Calculated properties

| formula | symmetry | method | result |
|---|---|---|---|
| monoclinic MgTe3Zr | C2/m | r2SCAN+rVV10 | ρ 5.60 g/cc; ΔE vs. competing phases 46 meV per atom; E_coh 4.06 eV atom⁻¹ |
| monoclinic In3O3Y | P2_1/m | r2SCAN | ρ 5.84 g/cc; ΔE vs. competing phases 201 meV per atom; E_coh 4.68 eV atom⁻¹; DOS(EF) 0.17 per eV per atom |
| monoclinic B4Si3 | Pm | r2SCAN | ρ 2.33 g/cc; ΔE vs. competing phases 129 meV per atom; E_coh 5.44 eV atom⁻¹ |
| Ni3SiO5 | P-1 | r2SCAN+U | ρ 5.60 g/cc; ΔE vs. competing phases 64 meV per atom |